- Ni₂Cu₄Al₉ [P3̄m1], pressure: 20 GPa: DFT (r2SCAN) relative volume change -11.41 %
- TaVPd [P4mm], pressure: 1.5 GPa: DFT (r2SCAN) relative volume change -0.729 %
- Sr₂HfTiSe₆ [P4mm], pressure: 0.5 GPa: DFT (r2SCAN) relative volume change -1.016 %
- Fe3Ni5 [R-3m], at 2.5 GPa: DFT (r2SCAN) relative volume change -1.228 %
- Ti₂Nb₃Ru₅ [P4/mmm], pressure: 10 GPa: DFT (r2SCAN) relative volume change -3.751 %
- Ti₃Mo₄ [I4/mmm], pressure: 2.5 GPa: DFT (r2SCAN) relative volume change -1.347 %
- Ga₃AlTeSe₃ [P3m1], pressure: 4 GPa: HSE06+D3 relative volume change -10.89 %
- C₁₈H₁₆N₄O₂ [P1̄], pressure: 2 GPa: r²SCAN+D3(BJ) relative volume change -10.40 %
- C2H3P [Cmc21], at 4.5 GPa: HSE06+D3 relative volume change -29.16 %
- Sc₂In₃Ga₂N₇ [I4mm], pressure: 4 GPa: DFT (r2SCAN) relative volume change -1.907 %
- SrTa₄O₁₁ [P6₃22], pressure: 12 GPa: hybrid DFT (HSE06) relative volume change -5.756 %
- WPd₇ [I4/mmm], pressure: 1.5 GPa: DFT (r2SCAN) relative volume change -0.705 %
- LaInS₂ [R3̄m], pressure: 0.5 GPa: hybrid DFT (HSE06) relative volume change -1.177 %
- Na5CuN2 [I4/mmm], at 4 GPa: DFT (r2SCAN) relative volume change -10.10 %
- Mn₃Pt₂Fe₃ [R3̄m], pressure: 1.5 GPa: DFT-PBEsol (remark: not the ground state) relative volume change -0.756 %
- In₂Ga₅As₅Sb₂ [R3m], pressure: 2 GPa: DFT (r2SCAN) relative volume change -3.050 %